DFT results

Ba2PbS3 in P-3m1 by PBEsol → cell volume per atom 29.8 Å3/atom
FeSi-type PtAl, biaxial ε_∥ = +1.6%, (111) plane by CHGNet 0.3.0 (machine-learned potential) → cell volume per atom 15.0 Å3/atom